Calculated properties

Ca2HfZrSb4 (P2/m, #10) was studied in HSE06, where its formation energy equals -0.91 eV/atom.
Within r2SCAN, Be2SnSiP4 (I-4, #82) is found to have a formation energy of -0.36 eV/atom.
Mg3ZnSe4 (Cmmm, #65) was studied in SevenNet-0 (machine-learned potential), where its formation energy equals -1.01 eV/atom.
In2AlGa3As4Sb2 (Cm, #8) was studied in r2SCAN, where its formation energy equals -0.31 eV/atom.
RbLiZnF6 (P312, #149) was studied in vdW-DF-C09, where its formation energy equals -2.17 eV/atom.
Within r2SCAN, BaSrCu3O5 (Amm2, #38) is found to have a formation energy of -1.62 eV/atom.
Within r2SCAN, HfV3B8 (P6/mmm, #191) is found to have a formation energy of -0.82 eV/atom.
Within SOGGA, Hg5S2Se3 (Imm2, #44) is found to have a formation energy of -0.17 eV/atom.